Simulation summary

Sr5GeSi2 (I4/mcm)
functional: DFT-r2SCAN
imaginary part of the dielectric constant due to interband transitions at 3 eV: 11
imaginary part of the dielectric constant due to interband transitions at 5 eV: 5.2

Sc2MgPt2 (Immm)
functional: DFT-r2SCAN
imaginary part of the dielectric constant due to interband transitions at 0.5 eV: 31
imaginary part of the dielectric constant due to interband transitions at 0.75 eV: 26
imaginary part of the dielectric constant due to interband transitions at 1 eV: 28
imaginary part of the dielectric constant due to interband transitions at 1.25 eV: 25
imaginary part of the dielectric constant due to interband transitions at 1.5 eV: 19
imaginary part of the dielectric constant due to interband transitions at 2 eV: 14

lanthanum nickel rhodium germanide La2Ni4RhGe3 (P-4m2)
functional: DFT-r2SCAN
imaginary part of the dielectric constant due to interband transitions at 0.5 eV: 70
imaginary part of the dielectric constant due to interband transitions at 0.75 eV: 34
imaginary part of the dielectric constant due to interband transitions at 1 eV: 26
imaginary part of the dielectric constant due to interband transitions at 1.25 eV: 23
imaginary part of the dielectric constant due to interband transitions at 1.5 eV: 23
imaginary part of the dielectric constant due to interband transitions at 2 eV: 15

ordered Hf0.5Zr0.5Pd2In (P-6m2)
functional: DFT-r2SCAN
imaginary part of the dielectric constant due to interband transitions at 3 eV: 16
imaginary part of the dielectric constant due to interband transitions at 5 eV: 9.1

Mg8ZnGa2 intermetallic (Immm)
functional: DFT-r2SCAN
imaginary part of the dielectric constant due to interband transitions at 3 eV: 9.1
imaginary part of the dielectric constant due to interband transitions at 5 eV: 1.3

ZrNb2Ge2 (P4/mbm)
functional: DFT-r2SCAN
imaginary part of the dielectric constant due to interband transitions at 3 eV: 17
imaginary part of the dielectric constant due to interband transitions at 5 eV: 13

MgPd4P2 (Cmmm)
functional: DFT-r2SCAN
imaginary part of the dielectric constant due to interband transitions at 3 eV: 11
imaginary part of the dielectric constant due to interband transitions at 5 eV: 5.6

molybdenum boride Mo5B3 (I4/mcm)
functional: DFT-r2SCAN
imaginary part of the dielectric constant due to interband transitions at 3 eV: 18
imaginary part of the dielectric constant due to interband transitions at 5 eV: 16

CaPt2Ge2 (P4/nmm)
functional: DFT-r2SCAN
imaginary part of the dielectric constant due to interband transitions at 3 eV: 6.5
imaginary part of the dielectric constant due to interband transitions at 5 eV: 6.8

barium silver tin antimonide Ba2Ag3SnSb4 (P-4m2)
functional: r²SCAN+rVV10
imaginary part of the dielectric constant due to interband transitions at 0.5 eV: 13
imaginary part of the dielectric constant due to interband transitions at 0.75 eV: 8.1
imaginary part of the dielectric constant due to interband transitions at 1 eV: 12
imaginary part of the dielectric constant due to interband transitions at 1.25 eV: 10
imaginary part of the dielectric constant due to interband transitions at 1.5 eV: 11
imaginary part of the dielectric constant due to interband transitions at 2 eV: 16

scandium telluride ScTe5 (Cm)
functional: r²SCAN+rVV10
imaginary part of the dielectric constant due to interband transitions at 3 eV: 16
imaginary part of the dielectric constant due to interband transitions at 5 eV: 5.9

YMg3Ag2 (P6/mmm)
functional: DFT-r2SCAN
imaginary part of the dielectric constant due to interband transitions at 0.5 eV: 142
imaginary part of the dielectric constant due to interband transitions at 0.75 eV: 48
imaginary part of the dielectric constant due to interband transitions at 1 eV: 29
imaginary part of the dielectric constant due to interband transitions at 1.25 eV: 18
imaginary part of the dielectric constant due to interband transitions at 1.5 eV: 14
imaginary part of the dielectric constant due to interband transitions at 2 eV: 13

NiIrCu2 intermetallic (C2/m)
functional: DFT-r2SCAN
imaginary part of the dielectric constant due to interband transitions at 0.5 eV: 100
imaginary part of the dielectric constant due to interband transitions at 0.75 eV: 79
imaginary part of the dielectric constant due to interband transitions at 1 eV: 57
imaginary part of the dielectric constant due to interband transitions at 1.25 eV: 45
imaginary part of the dielectric constant due to interband transitions at 1.5 eV: 34
imaginary part of the dielectric constant due to interband transitions at 2 eV: 23

hafnium tin carbide (Hf2SnC) (R3m)
functional: DFT-r2SCAN
imaginary part of the dielectric constant due to interband transitions at 3 eV: 16
imaginary part of the dielectric constant due to interband transitions at 5 eV: 11

ZrPt6Cu5 intermetallic (Cmmm)
functional: DFT-r2SCAN
imaginary part of the dielectric constant due to interband transitions at 0.5 eV: 72
imaginary part of the dielectric constant due to interband transitions at 0.75 eV: 47
imaginary part of the dielectric constant due to interband transitions at 1 eV: 38
imaginary part of the dielectric constant due to interband transitions at 1.25 eV: 30
imaginary part of the dielectric constant due to interband transitions at 1.5 eV: 27
imaginary part of the dielectric constant due to interband transitions at 2 eV: 20

TaAl12 (Im-3)
functional: DFT-r2SCAN
imaginary part of the dielectric constant due to interband transitions at 0.5 eV: 123
imaginary part of the dielectric constant due to interband transitions at 0.75 eV: 99
imaginary part of the dielectric constant due to interband transitions at 1 eV: 77
imaginary part of the dielectric constant due to interband transitions at 1.25 eV: 70
imaginary part of the dielectric constant due to interband transitions at 1.5 eV: 56
imaginary part of the dielectric constant due to interband transitions at 2 eV: 40

LaIr intermetallic (Pnma)
functional: DFT-r2SCAN
imaginary part of the dielectric constant due to interband transitions at 3 eV: 18
imaginary part of the dielectric constant due to interband transitions at 5 eV: 8.2

Pd5AgAu4 intermetallic (P4/mmm)
functional: DFT-r2SCAN
imaginary part of the dielectric constant due to interband transitions at 0.5 eV: 22
imaginary part of the dielectric constant due to interband transitions at 0.75 eV: 26
imaginary part of the dielectric constant due to interband transitions at 1 eV: 24
imaginary part of the dielectric constant due to interband transitions at 1.25 eV: 22
imaginary part of the dielectric constant due to interband transitions at 1.5 eV: 19
imaginary part of the dielectric constant due to interband transitions at 2 eV: 15

BaScZn2 intermetallic (P4/mmm)
functional: DFT-r2SCAN
imaginary part of the dielectric constant due to interband transitions at 0.5 eV: 35
imaginary part of the dielectric constant due to interband transitions at 0.75 eV: 35
imaginary part of the dielectric constant due to interband transitions at 1 eV: 19
imaginary part of the dielectric constant due to interband transitions at 1.25 eV: 15
imaginary part of the dielectric constant due to interband transitions at 1.5 eV: 18
imaginary part of the dielectric constant due to interband transitions at 2 eV: 16

Sc6RhPd5 intermetallic (Cmmm)
functional: DFT-r2SCAN
imaginary part of the dielectric constant due to interband transitions at 0.5 eV: 23
imaginary part of the dielectric constant due to interband transitions at 0.75 eV: 18
imaginary part of the dielectric constant due to interband transitions at 1 eV: 16
imaginary part of the dielectric constant due to interband transitions at 1.25 eV: 8.2
imaginary part of the dielectric constant due to interband transitions at 1.5 eV: 6.0
imaginary part of the dielectric constant due to interband transitions at 2 eV: 5.9

zirconium manganese carbide ZrMnC (P-62m)
functional: DFT-r2SCAN
imaginary part of the dielectric constant due to interband transitions at 0.5 eV: 31
imaginary part of the dielectric constant due to interband transitions at 0.75 eV: 24
imaginary part of the dielectric constant due to interband transitions at 1 eV: 25
imaginary part of the dielectric constant due to interband transitions at 1.25 eV: 24
imaginary part of the dielectric constant due to interband transitions at 1.5 eV: 22
imaginary part of the dielectric constant due to interband transitions at 2 eV: 28

hafnium oxide Hf6O (P-31m)
functional: DFT-r2SCAN
imaginary part of the dielectric constant due to interband transitions at 3 eV: 17
imaginary part of the dielectric constant due to interband transitions at 5 eV: 6.7

LiAg3Ir2O6 (C2/m)
functional: DFT-r2SCAN
imaginary part of the dielectric constant due to interband transitions at 0.5 eV: 20
imaginary part of the dielectric constant due to interband transitions at 0.75 eV: 9.4
imaginary part of the dielectric constant due to interband transitions at 1 eV: 4.4
imaginary part of the dielectric constant due to interband transitions at 1.25 eV: 1.5
imaginary part of the dielectric constant due to interband transitions at 1.5 eV: 1.1
imaginary part of the dielectric constant due to interband transitions at 2 eV: 4.5

Ti5C3As2 (R-3m)
functional: DFT-r2SCAN
imaginary part of the dielectric constant due to interband transitions at 0.5 eV: 57
imaginary part of the dielectric constant due to interband transitions at 0.75 eV: 32
imaginary part of the dielectric constant due to interband transitions at 1 eV: 27
imaginary part of the dielectric constant due to interband transitions at 1.25 eV: 25
imaginary part of the dielectric constant due to interband transitions at 1.5 eV: 24
imaginary part of the dielectric constant due to interband transitions at 2 eV: 18

CaLaCu2 intermetallic (P2_1/m)
functional: DFT-r2SCAN
imaginary part of the dielectric constant due to interband transitions at 3 eV: 7.2
imaginary part of the dielectric constant due to interband transitions at 5 eV: 4.4

Ti3Ru2Pt intermetallic (P4/mmm)
functional: DFT-r2SCAN
imaginary part of the dielectric constant due to interband transitions at 3 eV: 27
imaginary part of the dielectric constant due to interband transitions at 5 eV: 13

lanthanum nickel indium germanide La4Ni2InGe4 (C2/m)
functional: DFT-r2SCAN
imaginary part of the dielectric constant due to interband transitions at 3 eV: 15
imaginary part of the dielectric constant due to interband transitions at 5 eV: 8.3

Nb3Rh2Pt intermetallic (P4/mmm)
functional: DFT-r2SCAN
imaginary part of the dielectric constant due to interband transitions at 0.5 eV: 57
imaginary part of the dielectric constant due to interband transitions at 0.75 eV: 35
imaginary part of the dielectric constant due to interband transitions at 1 eV: 27
imaginary part of the dielectric constant due to interband transitions at 1.25 eV: 27
imaginary part of the dielectric constant due to interband transitions at 1.5 eV: 29
imaginary part of the dielectric constant due to interband transitions at 2 eV: 35

Ba2CaPt2 intermetallic (P4/mbm)
functional: DFT-r2SCAN
imaginary part of the dielectric constant due to interband transitions at 3 eV: 11
imaginary part of the dielectric constant due to interband transitions at 5 eV: 5.5

BaPd2In5 intermetallic (Immm)
functional: DFT-r2SCAN
imaginary part of the dielectric constant due to interband transitions at 0.5 eV: 43
imaginary part of the dielectric constant due to interband transitions at 0.75 eV: 46
imaginary part of the dielectric constant due to interband transitions at 1 eV: 52
imaginary part of the dielectric constant due to interband transitions at 1.25 eV: 45
imaginary part of the dielectric constant due to interband transitions at 1.5 eV: 31
imaginary part of the dielectric constant due to interband transitions at 2 eV: 17

Pd3InSn2 (P21/m)
functional: DFT-r2SCAN
imaginary part of the dielectric constant due to interband transitions at 0.5 eV: 68
imaginary part of the dielectric constant due to interband transitions at 0.75 eV: 42
imaginary part of the dielectric constant due to interband transitions at 1 eV: 27
imaginary part of the dielectric constant due to interband transitions at 1.25 eV: 21
imaginary part of the dielectric constant due to interband transitions at 1.5 eV: 18
imaginary part of the dielectric constant due to interband transitions at 2 eV: 14

Ti3Fe4Al intermetallic (P4/mmm)
functional: DFT-r2SCAN
imaginary part of the dielectric constant due to interband transitions at 0.5 eV: 15
imaginary part of the dielectric constant due to interband transitions at 0.75 eV: 13
imaginary part of the dielectric constant due to interband transitions at 1 eV: 7.4
imaginary part of the dielectric constant due to interband transitions at 1.25 eV: 15
imaginary part of the dielectric constant due to interband transitions at 1.5 eV: 24
imaginary part of the dielectric constant due to interband transitions at 2 eV: 29